With r²SCAN, we obtain for the Σ3 [1-10] (552)/(112) asymmetrical tilt grain boundary in bcc tungsten a minimum W-W internuclear distance of 2.49 angstrom.